First-principles data

Q: What does transition-state theory on r²SCAN+rVV10 (no better than guessing on published processes) give for the initial uptake of tricarbonyl(trimethylenemethane)ruthenium after the inhibitor acetic acid (100 Pa; a full layer wherever it stays) on clean Mo(110) compared with amorphous SiO<sub>2</sub> with an OH density of 4.1 nm⁻² (at 10 Pa precursor) (remark: this method missed its lab check on sticking probabilities; first steps on ideal surfaces, not a film's selectivity; one patch of a glass that a learned potential made; the reference surface relaxed to a lower form; the slab has a lower form; this approach missed its lab check on selectivity; uptake on SiO2 may be too high)?
A: The log10 of the uptake selectivity for Mo(110) over SiO<sub>2</sub> (ratio of rates) at 150 °C is 16.0.